DFT results

At the RPBE level, a Ge dangling bond (backed by two Si and one Ge) near the interface of SiO2 on relaxed Si0.5Ge0.5(001) (0.5 Å into the Si0.5Ge0.5 from interface 2, total charge 0, reaction: Ge• + HCl → Ge-Cl + H) (remark: one path at one site in one model; not checked against measurements) shows a reaction energy from separated reactants to separated products of 1.78 eV.

According to r2SCAN, a near-interface Si dangling bond (two Si neighbors and one O neighbor) in the HfO2/nitrided SiO2 gate stack on Si(001) (0.4 Å into the Si from interface 1, the upper (001) face of Si against SiO2, total charge 0, reaction: Si• + H2 → Si-H + H) (remark: one path at one site in one model; the same calculation in HSE06 missed its lab check) has a reaction energy from separated reactants to separated products of 1.02 eV.

At the LC-ωPBE level, an N dangling bond (backed by two Si) near the interface of Si3N4 on Si(001) (0.4 Å into the Si from interface 1, total charge 0, reaction: N• + H2 → N-H + H) (remark: one path at one site in one model; not checked against measurements) shows a reaction energy from separated reactants to separated products of 0.00 eV.

At the RPBE level, a Si dangling bond (backed by three O) near the interface of SiO2 on Si(001) (model 2) (2.6 Å into the amorphous SiO2 from interface 1, total charge 0, reaction: Si• + HCl → Si-Cl + H) (remark: one path at one site in one model; not checked against measurements) shows a reaction energy from separated reactants to separated products of 0.81 eV.

At the r2SCAN+rVV10 level, a Pb-type Ge dangling bond (•Ge≡Ge3) near the interface between Ge(001) and nitrided GeO2 (0.9 Å into the Ge from interface 1, total charge 0, reaction: Ge• + H2 → Ge-H + H) (remark: one path at one site in one model; an end point may not be fully relaxed; not checked against measurements) shows a reaction energy from separated reactants to separated products of 1.60 eV.

According to RPBE, a Ge dangling bond (backed by three Ge) near the interface of Al2O3 on Ge(001) (0.6 Å into the Ge from interface 2, the lower (001) face of Ge against Al2O3, total charge 0, reaction: Ge• + H2 → Ge-H + H) (remark: one path at one site in one model; an end point may not be fully relaxed; not checked against measurements) has a reaction energy from separated reactants to separated products of 1.91 eV.

At the r2SCAN+rVV10 level, a Si dangling bond (backed by three Si) near the interface of HfO2 on Si(001) (0.7 Å into the Si from interface 2, the lower (001) face of Si against HfO2, total charge 0, reaction: Si• + HCl → Si-Cl + H) (remark: one path at one site in one model; not checked against measurements) shows a reaction energy from separated reactants to separated products of 0.12 eV.

According to r2SCAN, an N dangling bond (backed by three Ga) near the interface of Si3N4 on the polar faces of GaN (0.9 Å into the GaN from interface 2, the N face, (000-1), of GaN against Si3N4, total charge 0, reaction: N• + H2 → N-H + H) (remark: one path at one site in one model; not checked against measurements) has a reaction energy from separated reactants to separated products of 0.05 eV.